Calculated properties

compound	case	theory	remark	result
Si-H oxidation of SiH₃-H by H₂O₂(aq)	3 additional explicit water molecules, 1 M etchant, single-step oxidation	ωB97M-V/SMD//B3LYP-D4	this method missed its lab check	electronic energy of the reactant complex relative to the separated reactants -10.9 kJ/mol; electronic energy of the transition state relative to the separated reactants (Si-O forms, H-O forms, Si-H breaks and O-O breaks) 102.9 kJ/mol; electronic energy of the product complex relative to the separated reactants -444.5 kJ/mol
aqueous-phase scission of the gallium–oxygen bond in Ga(OH)F(H₂O)-OGa(OH)₂(H₂O) (a molecular model for Ga₂O₃) by H₂O₂ (whose oxygen–oxygen bond stays intact)	3 added explicit waters, c(etchant) = 1 mol/L, via initial addition of the new group to the metal	ωB97M-V/SMD//B3LYP-D4	this method missed its lab check; includes the metal's uptake of water; the metal may hold too few waters; forms with a further bridge, which can be much lower, were left out	electronic energy of the reactant complex relative to the separated reactants -92.0 kJ/mol; electronic energy of the first transition state relative to the separated reactants (Ga-O forms) -58.2 kJ/mol; electronic energy of the intermediate relative to the separated reactants (with the bond whole and a new group other than water on the metal) -83.0 kJ/mol; electronic energy of the second transition state relative to the separated reactants (Ga-O breaks) -33.8 kJ/mol; electronic energy of the product complex relative to the separated reactants -64.2 kJ/mol
aqueous cleavage of the Sn-O bond of Sn(OH)3-OSn(OH)2CH3 (a cluster model of a tin-oxo resist) by H2O2 (keeping its O-O bond)	3 added explicit waters, c(etchant) = 1 mol/L, via initial addition of the new group to the metal	ωB97M-V/SMD//B3LYP-D4	this method missed its lab check; includes the metal's uptake of water; the metal may hold too few waters; forms with a further bridge, which can be much lower, were left out	electronic energy of the reactant complex relative to the separated reactants -110.8 kJ/mol; electronic energy of the first transition state relative to the separated reactants (Sn-O forms) -79.7 kJ/mol; electronic energy of the first intermediate relative to the separated reactants (with the bond whole and a new group other than water on the metal) -116.3 kJ/mol; electronic energy of the second transition state relative to the separated reactants (2 H transfers) -94.1 kJ/mol; electronic energy of the second intermediate relative to the separated reactants (with the bond whole and a new group other than water on the metal) -109.9 kJ/mol; electronic energy of the third transition state relative to the separated reactants (Sn-O breaks) -83.6 kJ/mol
aqueous-phase reaction of HF plus H₃O⁺ with the hafnium silicate model cluster Hf(OH)₃–OSi(OH)₃ that breaks the Hf–O bond	explicit solvation by 3 extra waters, 1 molar etchant in preassociated form, bond from metal to entering group formed first	ωB97M-V/SMD//B3LYP-D4	this method missed its lab check; includes the metal's uptake of water; the metal may hold too few waters; forms with a further bridge, which can be much lower, were left out	electronic energy of the reactant complex relative to the separated reactants -181.1 kJ/mol; electronic energy of the first transition state relative to the separated reactants (Hf-F forms) -166.4 kJ/mol; electronic energy of the first intermediate relative to the separated reactants (with the bond whole and a new group other than water on the metal) -225.3 kJ/mol; electronic energy of the second transition state relative to the separated reactants (H transfer) -178.9 kJ/mol; electronic energy of the second intermediate relative to the separated reactants (with the bond whole and a new group other than water on the metal) -186.8 kJ/mol; electronic energy of the third transition state relative to the separated reactants (Hf-O breaks) -177.2 kJ/mol
wet-chemical oxidation of SiGe by aqueous H₂O₂ as modeled at the Si-Si bond of the SiH₂(OH)-Si(SiH₃)₂GeH₃ cluster	1 M etchant, +3 explicit H2O, multi-step oxidation	ωB97M-V/SMD//B3LYP-D4	this method missed its lab check	electronic energy of the reactant complex relative to the separated reactants -41.0 kJ/mol; electronic energy of the first transition state relative to the separated reactants (Si-O forms and H transfer) 9.5 kJ/mol; electronic energy of the first intermediate relative to the separated reactants (adduct) 8.8 kJ/mol; electronic energy of the second transition state relative to the separated reactants (H transfer) 17.1 kJ/mol; electronic energy of the second intermediate relative to the separated reactants (adduct) -19.8 kJ/mol; electronic energy of the third transition state relative to the separated reactants (Si-O forms, Si-Si breaks, O-O breaks and H transfer) 25.9 kJ/mol
the aqueous cleavage of the Ga-P bond of Ga(OH)2(H2O)-PH2 (a cluster model of GaP) by HF	3 further explicit waters, etchant at 1 mol/L, a path on which the metal first binds the new group	ωB97M-V/SMD//B3LYP-D4	this method missed its lab check; includes the metal's uptake of water; the metal may hold too few waters	electronic energy of the reactant complex relative to the separated reactants -66.5 kJ/mol; electronic energy of the first transition state relative to the separated reactants (Ga-F forms, Ga-O breaks and 3 H transfers) -37.1 kJ/mol; electronic energy of the first intermediate relative to the separated reactants (with the bond whole and a new group other than water on the metal) -92.4 kJ/mol; electronic energy of the second transition state relative to the separated reactants (H transfer) -13.2 kJ/mol; electronic energy of the second intermediate relative to the separated reactants (with the bond whole and a new group other than water on the metal) -70.2 kJ/mol; electronic energy of the third transition state relative to the separated reactants (Ga-P breaks) -71.9 kJ/mol
acid hydrolysis of the P–F bond in [PH(O)₂–F]⁻ by H₃O⁺ in aqueous solution	with 3 extra explicit water molecules and 1 M etchant, via an associative route	ωB97M-V/SMD//B3LYP-D4	this method missed its lab check; probably too high, as the hydronium must stay beside the bond	electronic energy of the reactant complex relative to the separated reactants -58.6 kJ/mol; electronic energy of the first transition state relative to the separated reactants (P-O forms and H transfer) 24.9 kJ/mol; electronic energy of the first intermediate relative to the separated reactants (adduct) 19.0 kJ/mol; electronic energy of the second transition state relative to the separated reactants (H transfer) 19.7 kJ/mol; electronic energy of the second intermediate relative to the separated reactants (adduct) -13.8 kJ/mol; electronic energy of the third transition state relative to the separated reactants (P-F breaks and 2 H transfers) 5.9 kJ/mol
Si–O bond cleavage in Si(OSiH₃)(OH)₂-OSiH₃ (a cluster model of SiO₂) by HF in aqueous solution	with 2 extra explicit water molecules and 1 M etchant, via an associative route	ωB97M-V/SMD//B3LYP-D4	this method missed its lab check	electronic energy of the reactant complex relative to the separated reactants -35.5 kJ/mol; electronic energy of the first transition state relative to the separated reactants (Si-F forms and 2 H transfers) -6.2 kJ/mol; electronic energy of the first intermediate relative to the separated reactants (adduct) -22.7 kJ/mol; electronic energy of the second transition state relative to the separated reactants (H transfer) -21.2 kJ/mol; electronic energy of the second intermediate relative to the separated reactants (adduct) -31.0 kJ/mol; electronic energy of the third transition state relative to the separated reactants (Si-O breaks) -23.5 kJ/mol
Ga–N bond cleavage in GaCl₂(H₂O)-NH₂ (a cluster model of GaN) by HCl in aqueous solution	explicit solvation by 3 extra waters, 1 molar etchant in preassociated form, bond from metal to entering group formed first	ωB97M-V/SMD//B3LYP-D4	this method missed its lab check; includes the metal's uptake of water; the metal may hold too few waters	electronic energy of the reactant complex relative to the separated reactants -61.0 kJ/mol; electronic energy of the first transition state relative to the separated reactants (Ga-Cl forms) -45.8 kJ/mol; electronic energy of the intermediate relative to the separated reactants (with the bond whole and a new group other than water on the metal) -69.0 kJ/mol; electronic energy of the second transition state relative to the separated reactants (Ga-N breaks and H transfer) -14.3 kJ/mol; electronic energy of the product complex relative to the separated reactants -82.0 kJ/mol
the aqueous cleavage of the Ge-Te bond of GeH2(OH)-TeGeH3 (a cluster model of GeTe) by HCl	3 further explicit waters, etchant at 1 mol/L, its parts already together, direct path with no adduct	ωB97M-V/SMD//B3LYP-D4	this method missed its lab check	electronic energy of the reactant complex relative to the separated reactants -45.2 kJ/mol; electronic energy of the transition state relative to the separated reactants (Ge-Cl forms and Ge-Te breaks) -3.5 kJ/mol; electronic energy of the product complex relative to the separated reactants -10.6 kJ/mol
rupture of the silicon–carbon bond of the low-k organosilicate model compound SiF₃-CH₃ by HF in an aqueous medium	1 further explicit water, etchant at 1 mol/L, associative path	ωB97M-V/SMD//B3LYP-D4	this method missed its lab check	electronic energy of the reactant complex relative to the separated reactants -7.5 kJ/mol; electronic energy of the first transition state relative to the separated reactants (Si-F forms and H transfer) 3.8 kJ/mol; electronic energy of the intermediate relative to the separated reactants (adduct) 2.0 kJ/mol; electronic energy of the second transition state relative to the separated reactants (Si-O forms, Si-C breaks and H transfer) 103.6 kJ/mol; electronic energy of the product complex relative to the separated reactants -100.7 kJ/mol
oxidation by aqueous peracetic acid (PAA) of the Si-H bond in silicon modeled as a SiH₂(SiH₃)-H cluster	1 M etchant, +3 explicit H2O, multi-step oxidation	ωB97M-V/SMD//B3LYP-D4	this method missed its lab check	electronic energy of the reactant complex relative to the separated reactants -24.4 kJ/mol; electronic energy of the first transition state relative to the separated reactants (Si-O forms) 78.5 kJ/mol; electronic energy of the intermediate relative to the separated reactants (adduct) 53.1 kJ/mol; electronic energy of the second transition state relative to the separated reactants (H-O forms, Si-H breaks, O-O breaks and H transfer) 103.9 kJ/mol; electronic energy of the product complex relative to the separated reactants -454.2 kJ/mol
oxidation of Si(SiH₃)(OH)₂-SiH₃ (a cluster analogue of silicon) at its Si-Si linkage by H₂O₂ plus NH₃ in aqueous media	nonconcerted oxidation, 3 additional explicit H₂O, 1 M preformed etchant complex	ωB97M-V/SMD//B3LYP-D4	this method missed its lab check	electronic energy of the reactant complex relative to the separated reactants -49.2 kJ/mol; electronic energy of the first transition state relative to the separated reactants (Si-O forms) -23.1 kJ/mol; electronic energy of the intermediate relative to the separated reactants (adduct) -45.5 kJ/mol; electronic energy of the second transition state relative to the separated reactants (Si-O forms, Si-Si breaks, O-O breaks and H transfer) -23.5 kJ/mol; electronic energy of the product complex relative to the separated reactants -600.7 kJ/mol
oxidative attack of H₂O₂ on the Ga–As bond of the Ga(OH)₂(H₂O)–AsH₂ cluster model of GaAs in water	1 M etchant, +4 explicit H2O, multi-step oxidation	ωB97M-V/SMD//B3LYP-D4	this method missed its lab check; includes the metal's uptake of water; the metal may hold too few waters	electronic energy of the reactant complex relative to the separated reactants -72.4 kJ/mol; electronic energy of the first intermediate relative to the separated reactants (with the bond whole and no new group other than water on the metal after the oxidant has split) -318.2 kJ/mol; electronic energy of the second transition state relative to the separated reactants (2 H transfers) -302.6 kJ/mol; electronic energy of the second intermediate relative to the separated reactants (with the bond whole and no new group other than water on the metal after the oxidant has split) -341.5 kJ/mol; electronic energy of the third transition state relative to the separated reactants (Ga-O forms and Ga-As breaks) -323.0 kJ/mol; electronic energy of the product complex relative to the separated reactants -381.2 kJ/mol
wet-etch step in which aqueous OH⁻ breaks the Si-Ge bond of the SiGe cluster model Si(GeH₃)₂(OH)-GeH₃	with 3 extra explicit water molecules and 1 M etchant, via an associative route	ωB97M-V/SMD//B3LYP-D4	this method missed its lab check	electronic energy of the reactant complex relative to the separated reactants -84.2 kJ/mol; electronic energy of the first transition state relative to the separated reactants (Si-O forms) -34.0 kJ/mol; electronic energy of the first intermediate relative to the separated reactants (adduct) -67.2 kJ/mol; electronic energy of the second transition state relative to the separated reactants (Si-Ge breaks) -60.4 kJ/mol; electronic energy of the second intermediate relative to the separated reactants (with the bond broken and a new group on the center) -88.4 kJ/mol; electronic energy of the third transition state relative to the separated reactants (H transfer) -61.3 kJ/mol
the aqueous cleavage of the Ge-Si bond of GeH(SiH3)(OH)-SiH3 (a cluster model of SiGe) by water	3 further explicit waters, in pure water, direct path with no adduct	ωB97M-V/SMD//B3LYP-D4	this method missed its lab check	electronic energy of the reactant complex relative to the separated reactants -31.5 kJ/mol; electronic energy of the transition state relative to the separated reactants (Ge-O forms, Ge-Si breaks and H transfer) 123.4 kJ/mol; electronic energy of the product complex relative to the separated reactants -40.2 kJ/mol